First-principles data

Hf$_{6}$AuGa intermetallic (Pm$\bar{3}$, cubic) by r2SCAN → Hf 5d PDOS at E$_{F}$ (states/eV/Hf atom) 0.98, Au 5d PDOS at E$_{F}$ (states/eV/Au atom) 0.076, Ga 4s PDOS at E$_{F}$ (states/eV/Ga atom) 0.019, Ga 4p PDOS at E$_{F}$ (states/eV/Ga atom) 0.21
silver gold fluoride (Ag$_{4}$AuF) (P4/mmm, tetragonal) by r2SCAN → Ag 4d PDOS at E$_{F}$ (states/eV/Ag atom) 0.040, Au 5d PDOS at E$_{F}$ (states/eV/Au atom) 0.072, F 2p PDOS at E$_{F}$ (states/eV/F atom) 0.060